1. Ru in Fm-3m, (110) surface, 9.3 Å film: PET-MAD-S 1.6 (machine-learned potential) surface energy 2.99 J m⁻²
2. Ag$_2$Ni$_3$Sn$_2$(010) slab in Cm, t$_{film}$ = 4.0 Å: DFT (PBEsol) surface energy 1.21 J m⁻²
3. CoB in Pnma, (001) surface, 7.8 Å film: MACE-MPA-0 (machine-learned potential) surface energy 2.58 J m⁻²
4. Cd6S3TeSe2 in P31m, (10-10) surface, 6.5 Å film: CHGNet 0.3.0 (machine-learned potential) surface energy 0.15 J m⁻²
5. rutile HfO2 in P42/mnm, (100) surface, 4.8 Å film: MACE-MPA-0+D3(BJ) (machine-learned potential) surface energy 1.42 J m⁻²
6. TiO$_2$(001) slab in Pnma, t$_{film}$ = 18.0 Å: SevenNet-l3i5 (machine-learned potential) (remark: doubtful) surface energy 0.75 J m⁻² [measured: TiO2 (rutile, P42/mnm): mean surface energy = 2.2 J/m² (surface enthalpy)]
7. InGaAs$_2$(11$\bar{2}$0) slab in P3m1, t$_{film}$ = 8.3 Å: DFT (PBEsol) surface energy 0.48 J m⁻²
8. PtNiGe$_2$(010) slab in Pmc2$_1$, t$_{film}$ = 12.1 Å: r2SCAN meta-GGA (remark: doubtful: it includes the strain energy of another functional's geometry) surface energy 1.78 J m⁻²
9. ScCu$_3$In$_2$O$_6$(010) slab in C2/m, t$_{film}$ = 14.8 Å: SevenNet-0 (machine-learned potential) surface energy 0.73 J m⁻²
10. Pb7S6Se in C2/m, (110) surface, 8.3 Å film: DFT (PBE) surface energy 0.31 J m⁻²
11. vacancy-ordered double perovskite Cs$_2$PbCl$_6$(111) slab, t$_{film}$ = 12.5 Å: RPBE+D3(BJ) (remark: doubtful: it includes the strain energy of another functional's geometry) surface energy 0.20 J m⁻²
12. β-Ga$_2$O$_3$(100) slab in C2/m, t$_{film}$ = 12.1 Å: DFT-LDA (remark: doubtful: it includes the strain energy of another functional's geometry) surface energy 0.82 J m⁻²
13. InAs in Pa-3, (001) surface, 11.3 Å film: r2SCAN meta-GGA surface energy 0.46 J m⁻² [measured: InAs (F-43m): surface energy = 0.43 J/m² (single crystal, (110) face, indentation)]
14. HfZr$_2$N$_3$(110) slab in I4/mmm, t$_{film}$ = 9.2 Å: r2SCAN meta-GGA (remark: doubtful: it includes the strain energy of another functional's geometry) surface energy 1.67 J m⁻²
15. Al$_3$Sn(100) slab in I4/mmm, t$_{film}$ = 4.3 Å: DFT (PBEsol) surface energy 0.73 J m⁻²
16. AuCu3-type ScPd$_3$(111) slab, t$_{film}$ = 9.1 Å: DFT (PBE) (remark: doubtful: it includes the strain energy of another functional's geometry) surface energy 1.50 J m⁻²